[RPBE//rev-vdW-DF2] CH3OH* → CH3* + OH* over Ru(10-15) precovered with acetylacetonate at 1.8 nm⁻², 1.69 nm² cell, acac: acetylacetonate (remark: the barrier may be too high, as the path starts above the reactants' lowest state; the clean surface was searched harder than the layer; the clean surface's cell may differ in width): ETS(covered) − ETS(clean), both relative to the gas phase = 0.49 eV
[LAK ΔSCF on r2SCAN geometries] gallium zinc oxide (amorphous, 1 Ga per 1 Zn), Ga atom (neighbours O at 1.80, 1.88, 1.88 and 1.88 Å; nearest metal Zn at 2.96 Å), defect-free, quenched sample 7 (remark: not checked against measurements; a learned potential made the glass): XPS chemical shift ΔEb of the Ga 2p level relative to its mean in the defect-free film = -0.14 eV
[DD-r2SCAN] β-gallium(III) oxide, P substituting for O, on the O site with 3 Ga neighbours at a mean 1.91 Å, net spin 0 μB at charge +1 and 1 μB at charge 0, in a metastable form at charge +1 (remark: a lower electronic state was found; one charge is never the lowest (negative U); from an extrapolated curve; such values missed their lab check): Franck–Condon relaxation energy in charge state 0 after a vertical transition from charge state +1 = 2.70 eV
[DD-r2SCAN] 4H-silicon carbide in P63mc, defect pair of N in an interstitial position and Si on the C site, in its lowest form at each charge (remark: the pair may not be bound; not checked against measurements): ΔV_rel (q = -1, EF = EV) = 26.0 Å^3, relaxation volume in charge state -1 with the Fermi level at the conduction band minimum = 25.6 Å^3, rate of change of the formation energy with equibiaxial tensile strain in (001), charge -1, Fermi level at the top of the valence band = -724 meV/%, lowest slope of formation energy vs. tensile strain among defect orientations, uniaxial stress along [100], charge -1, Fermi level at the valence band maximum = -373 meV/%, maximum strain derivative of the defect formation energy over orientations, uniaxial tension along [100], charge state -1, Fermi level at the VBM = -216 meV/%
[HSE06] wurtzite gallium nitride in P63mc, defect pair of P substituting for N and Ca substituting for Ga, charge 0, spin 1/2, about C3v symmetry, nucleus: Ga with 4 N at 1.91 to 2.01 Å, 5.11 Å from the atom with the most spin, mean of 3 alike (remark: the isotropic part lacks core polarization): isotropic hyperfine parameter a(⁶⁹Ga) = -4.28 MHz, axial hyperfine coupling constant b of ⁶⁹Ga (with A∥ = a + 2b) = 0.74 MHz
[r2SCAN] magnesium diffusion along the Σ11 (113)[1-10] symmetric tilt grain boundary in face-centered cubic iridium (remark: this method missed its lab check): E_segr vs the solute in its ground-state site in bulk Ir (<0 = bound) = -0.21 eV
[DD-r2SCAN] monoclinic hafnia in P21/c, defect pair of Si substituting for Hf and Si substituting for Hf, net spin 0 μB at charge 0 and 1 μB at charge -1 (remark: one charge is never the lowest (negative U); the host also self-traps holes; such values missed their lab check): vertical emission energy for radiative hole capture at charge state -1 = 2.70 eV
[PBEsol] low-cristobalite SiO2(101) (single-silanol coverage: 4.9 nm⁻²), band of the bend of OH bonded to Hf and Si (the lower in wavenumber of 2 such; one mode per cell) at the reacting site before the step Hf-O-H* + TiCl4 → Hf-O-TiCl3* + HCl (earlier: HfCl4 binds at O-H and loses Cl as HCl, then H2O replaces the grafted group's Cl with OH, releasing HCl (three times)), 1.6 nm² cell (remark: such values missed their lab check in r2SCAN+rVV10; less sure, as it couples to atoms that were held): harmonic frequency = 545 1/cm
[r2SCAN+rVV10] ferroelectric Pca2_1 Hf0.5Zr0.5O2(001) film sandwiched between Ti-terminated TiN(111) electrodes under short-circuit conditions, 8 cation planes thick, ordered alloy, rock-salt TiN strained to fit the film, abrupt single-domain model, polarization counted from cubic fluorite, polarized from bottom to top, with one added O atom in the top electrode, one per 79 Å², neutral cell, planes counted from the interface that the polarization points away from (remark: not checked against measurements; an electrode reconstructed; the defect may be spread over several sites; the film became distorted at an interface): layer-projected DOS at the Fermi energy, cation layer 1 = 0.23 per eV per cation, layer-projected DOS at the Fermi energy, cation layer 2 = 0.014 per eV per cation, layer-projected DOS at the Fermi energy, cation layer 3 = 0.0020 per eV per cation, layer-projected DOS at the Fermi energy, cation layer 4 = 0.00033 per eV per cation, layer-projected DOS at the Fermi energy, cation layer 5 = 0.0011 per eV per cation, layer-projected DOS at the Fermi energy, cation layer 6 = 0.015 per eV per cation
[r2SCAN on HSE06 geometries] alpha-aluminum oxide, defect pair of Zn substituting for Al and Ca substituting for Al, charge -1, spin 1/2, about C1 symmetry, nucleus: Al with 6 O at 1.85 to 1.98 Å, 1.85 Å from the atom with the most spin: ²⁷Al nuclear quadrupole coupling constant (NQCC) = -2.31 MHz, Voronoi spin population of the atom = -0.004 electrons
[r2SCAN] ordered Hf0.5Zr0.5O2 in Pc, defect pair of Ti substituting for Hf and Al substituting for Hf, an ordered alloy, in its lowest form at each charge (remark: not checked against measurements): min eig(Pij), elastic dipole tensor, q = -1, EF − E_VBM = 0 (positive for expansion) = -12.8 eV, second-largest principal value of the elastic dipole tensor Pij at q = -1 with the Fermi level at the valence band edge (positive sign for expansion) = -9.3 eV, largest eigenvalue of the defect force-dipole tensor at charge -1, with the Fermi level at the valence band edge (positive when the defect expands the lattice) = 2.4 eV
[r2SCAN+rVV10] Si(100)-(2×1):H with one H bonded to each Si of every dimer, band of the bend of SiH bonded to three Si (the lower in wavenumber of 2 such; 7 modes per cell) at the reacting site after the step Si-H* + Ir(acac)3 → Si-Ir(acac)2* + Hacac, 1.2 nm² cell (remark: the product may have lower forms): intensity-weighted mean harmonic frequency = 603 1/cm, harmonic frequency with H replaced by D = 457 1/cm